Simulation summary

* GeCl4/hydroxylated m-HfO2(-111), OH density 2.3 nm⁻² terminal and 2.3 nm⁻² bridging, coverage 0.76 per nm², reacted: split into GeCl3 (on Hf and O) and Cl (on Hf), 1 Ge-Cl bond opened: r2SCAN+rVV10 (remark: not checked against measurements; other products may be lower) reaction energy for chemisorption from the gas, with reaction at the surface (negative = exothermic) -2.00 eV
* EtCOOH adsorbed on bare θ-TaN(0001), ending in Ta, coverage 1.12 per nm², reacted: split into C3H5 (on Ta), O (on Ta) and OH (on Ta), 2 C-O bonds opened: rev-vdW-DF2 (remark: the same calculation in r2SCAN+rVV10 missed its lab check; the surface is metastable, as it has a lower form; other products may be lower) reaction energy for chemisorption from the gas, with reaction at the surface (negative = exothermic) -7.70 eV
* N2O adsorbed on 4H-SiC(0001) with monolayer H termination of the top Si atoms, coverage 1.02 per nm², reacted: split into N2 (unbound) and OH (with H from the surface, on Si), 1 N-O bond opened: r2SCAN+rVV10 (remark: not checked against measurements; other products may be lower) reaction energy for chemisorption from the gas, with reaction at the surface (negative = exothermic) -4.00 eV
* HF adsorbate on a bare m-ZrO2(001) slab, coverage 0.93 per nm², reacted: split into F (on Zr) and H (on O), 1 F-H bond opened: ωB97M-V//r2SCAN+rVV10 (remark: not checked against measurements; the surface is metastable, as it has a lower form) reaction energy for chemisorption from the gas, with reaction at the surface (negative = exothermic) -3.09 eV
* Hf(MeCp)2Me(OMe) adsorbed on bare Co(0001), coverage 0.68 per nm², reacted: split into HfC13H17O (on Co) and CH3 (on Co), 3 Hf-C bonds opened: r2SCAN+rVV10 (remark: this method missed its lab check; other products may be lower) reaction energy for chemisorption from the gas, with reaction at the surface (negative = exothermic) -1.93 eV
* AlMe2Cl adsorbed on bare Si(111), with adatoms and rest atoms (2×2), coverage 0.65 per nm², reacted: split into AlCH3Cl (on Si) and CH3 (on Si), 1 Al-C bond opened: r2SCAN+rVV10 (remark: this method missed its lab check; counts from the monomer, though the vapour can be largely dimers; other products may be lower) reaction energy for chemisorption from the gas, with reaction at the surface (negative = exothermic) -2.63 eV
* XeF2 on 1 ML fcc-site H preadsorbed on Ru(0001), coverage 0.99 per nm², reacted: split into Xe (unbound), F (on Ru) and HF (with H from the surface, unbound), 2 Xe-F bonds opened: r2SCAN+rVV10 (remark: not checked against measurements; other products may be lower) reaction energy for chemisorption from the gas, with reaction at the surface (negative = exothermic) -4.10 eV
* SiH4/α-Al2O3(0001) adsorption system, bare surface, coverage 0.73 per nm², reacted: split into SiH3 (on Al and O) and H (on Al), 1 Si-H bond opened: ωB97M-V//r2SCAN+rVV10 (remark: not checked against measurements; other products may be lower) reaction energy for chemisorption from the gas, with reaction at the surface (negative = exothermic) -1.02 eV